Computed values

Formula & Space group & Case & Theory & Remark & Result \\
\hline
InP & F-43m & Y_In at the (110) APB, after sliding sideways from the ideal structure, charge 0 & HSE06 on r2SCAN geometries & not checked against measurements; the reference site may not be converged & ΔE_seg (site adjacent to the fault plane, nearest position, negative = segregation favored) 0.875 eV; segregation energy at the lowest-energy site near the fault (negative = bound) -0.122 eV \\
Ru & P6_3/mmc & N interstitial at the (10-11) CTB & RPBE on r2SCAN geometries & not checked against measurements & E_seg at the most favorable fault site, negative for attraction to the fault -0.598 eV \\
CSi & P6_3mc & Ga_Si at the (0001) double Shockley stacking fault (2SSF) of type (6,2), 4H polytype, Zhdanov numbers counted towards the Si face, charge -1 & r2SCAN (VASP) & not checked against measurements; uncertain by about 0.01 eV from the potential step across the fault & segregation energy (on the site nearest the fault plane, negative if bound, from the bulk's hexagonal site, from the side of the polar fault on which the guest's energy is lower) 0.213 eV; segregation energy (on the lowest site near the fault, negative if bound, from the bulk's hexagonal site, from the side of the polar fault on which the guest's energy is lower) 0.079 eV \\
AlN & P6_3mc & Se_N at the (0001) I1 stacking fault, charge +1 & r2SCAN & not checked against measurements & dopant segregation energy at the site closest to the fault plane, taken from the side of the polar fault with the lower dopant energy, negative values meaning segregation is favored -0.031 eV; minimum segregation energy over sites near the planar fault, for the side of the polar fault on which the defect has the lower energy, negative if bound to the fault -0.040 eV \\
Si & Fd-3m & selenium replacing silicon at the intrinsic stacking fault on the (111) plane, charge 0 & r2SCAN (VASP) & not checked against measurements & ΔE_seg (site adjacent to the fault plane, nearest position, negative = segregation favored) -0.178 eV; change in fault energy per 1% of sites, estimated for a dilute random solid solution -2.8 mJ/m² \\
ZnO & P63mc & Se on O's site at the I1 stacking fault on (0001), charge 0 & PBEsol on r2SCAN geometries & not checked against measurements & ΔE_seg (site adjacent to the fault plane, nearest position, negative = segregation favored) -0.047 eV; segregation energy at the lowest-energy site near the fault (negative = bound) -0.057 eV \\
Ir & Fm-3m & helium interstitial at an intrinsic-type stacking fault with (111) fault plane & PBEsol on r2SCAN geometries & not checked against measurements & E_seg at the most favorable fault site, negative for attraction to the fault -0.239 eV \\
Ge & Fd-3m & silver interstitial at an intrinsic-type stacking fault with (111) fault plane, charge +1 & HSE06 on r2SCAN geometries (VASP) & not checked against measurements & E_seg at the most favorable fault site, negative for attraction to the fault -0.249 eV \\
Rh & Fm-3m & La substituting for Rh at the unstable stacking fault for 1/6[11-2] slip on (111) & r2SCAN & not checked against measurements & ΔE_seg (site adjacent to the fault plane, nearest position, negative = segregation favored) -0.476 eV; change in fault energy per 1% of sites, estimated for a dilute random solid solution -31.3 mJ/m² \\
substitutional Mg on the Ni site 0.7 Å below the Ni-terminated δ-Ni2Si(100) surface & - & axes b < a < c, Mg relaxes off the site & r2SCAN+rVV10 on rescaled rev-vdW-DF2 geometries & the same calculation in rev-vdW-DF2 missed its lab check on pure metals & ΔE_seg (this site minus the equivalent site at 3.8 Å depth) -1.47 eV \\
AsGa & F-43m & arsenic replacing gallium at the intrinsic stacking fault on the (111) plane, charge 0 & PBEsol on rescaled r2SCAN geometries (VASP) & not checked against measurements & ΔE_seg (site adjacent to the fault plane, nearest position, negative = segregation favored) -0.177 eV \\
BP & F-43m & Si_B at the (111) CTB, a rotation twin, charge +1 & HSE06 on r2SCAN geometries (VASP) & not checked against measurements; uncertain by about 0.005 eV from the potential step across the fault & dopant segregation energy at the site closest to the fault plane, taken from the side of the polar fault with the lower dopant energy, negative values meaning segregation is favored -0.043 eV \\
C & Fd-3m & Al_C at the (111) CTB, charge -1 & PBEsol on r2SCAN geometries & not checked against measurements & ΔE_seg (site adjacent to the fault plane, nearest position, negative = segregation favored) -0.262 eV; segregation energy at the lowest-energy site near the fault (negative = bound) -0.324 eV \\
InAs & F-43m & Si on In's site at the intrinsic stacking fault on (111), charge +1 & r2SCAN (VASP) & not checked against measurements; uncertain by about 0.005 eV from the potential step across the fault & dopant segregation energy at the site closest to the fault plane, taken from the side of the polar fault with the lower dopant energy, negative values meaning segregation is favored 0.026 eV; minimum segregation energy over sites near the planar fault, for the side of the polar fault on which the defect has the lower energy, negative if bound to the fault -0.007 eV \\
GaP & F-43m & Sb_P at the (110) APB, after sliding sideways from the ideal structure, charge 0 & r2SCAN (VASP) & not checked against measurements; the reference site may not be converged & ΔE_seg (site adjacent to the fault plane, nearest position, negative = segregation favored) -0.201 eV \\
Mo & Im-3m & N interstitial at the (112) CTB & PBEsol on r2SCAN geometries & not checked against measurements; may not be converged with the cell's size & E_seg at the most favorable fault site, negative for attraction to the fault -1.372 eV \\